{"compound": "monoclinic HfO2", "space_group": "P21/c, no. 14", "system": "defect pair of O-site C and Hf-site Nb (CO–NbHf), charge 0, spin 1/2, on the O site with 4 Hf at a mean 2.20 Å, about C1 symmetry, nucleus: O with 3 Hf at 2.14 to 2.24 Å and 1 Nb at 2.23 Å, 2.53 Å from the atom with the most spin", "method": "DD-PBE0 on HSE06 geometries", "remark": "this charge is never the stable one", "¹⁷O A_iso [MHz]": -28.3, "anisotropic ¹⁷O hyperfine coupling constant b (A∥ = a + 2b) [MHz]": -11.1, "¹⁷O quadrupolar coupling constant CQ [MHz]": -1.58, "atomic spin population (Voronoi partitioning) [electrons]": 0.068}
{"compound": "H-Ge(111) surface with each top Ge atom singly terminated", "system": "etch step (*Ge)SiI3 → *GeI + SiI2(g) (SiI2 leaving), lateral cell size: 1.25 nm²", "method": "r2SCAN+rVV10", "remark": "its k-points omit Γ, so the gap may be too wide", "vacuum-aligned HOMO level of the starting slab [eV]": -4.91, "slab LUMO energy vs. vacuum before the reaction step [eV]": -3.42, "E_HOMO of the reacted slab (E_vac = 0, any gas product removed) [eV]": -4.95, "vacuum-referenced energy of the slab's lowest unoccupied state after reaction and desorption of any volatile product [eV]": -3.46}